DFT results

formula  space group  system  lab value  method  calculated band gap E$_g$ [eV]
barium chromate  I4$_1$/amd, tetragonal  (110) face, 8.3 Å thick film  bulk BaCrO4 (Pnma): band gap = 2.63 eV  HSE  4.02